Compound & Space group & Case & Method & Remark & Result \\
\hline
hexagonal indium nitride & - & substitutional magnesium impurity at the indium site, q = -1 & r2SCAN & - & shortest Mg–N distance around Mg (×4) 2.10 Å; Mg–N stretching force constant for the 4 nearest N neighbors 4.0 eV/Å² \\
β-Si3N4(0001) with 6.0 NH2 and 6.0 NH per nm² & - & band of the C-H stretch of CH3 bonded to N (the 3rd highest in wavenumber of 4 such; one mode per cell) at the reacting site after the step N-H* + Hf(NEtMe)4 → N-Hf(NEtMe)3* + HNEtMe, 1.5 nm² cell & PBEsol & not checked against measurements; the product may have lower forms; rough, from few k-points & integrated IR absorption intensity per cell, summed over both in-plane polarisations 8.0 km/mol \\
titanium nitride (TiN) & Fm$\bar{3}$m, no. 225 & interstitial argon, another low site, Ar takes a site of N and pushes that atom out, Ar next to 4 N and 6 Ti, host N displaced off the lattice sites, 0.55 Å from the nearest ideal N site & r2SCAN & - & d$_{min}$(Ar-N) 2.21 Å; d$_{min}$(Ar-Ti) 2.23 Å \\
Co at the coincidence interface of Ru(0001) with Ti(0001) & - & one solute atom per 1.01 nm², matched at 16:13 surface cells, rotated by 13.9°, Ti strained by 2.2% and 2.2% & RPBE & not checked against measurements; an idealized interface, with no sites tried inside the Ti & impurity segregation energy from substitutional solution in bulk ruthenium, energetically most favourable site (negative if bound) -0.50 eV \\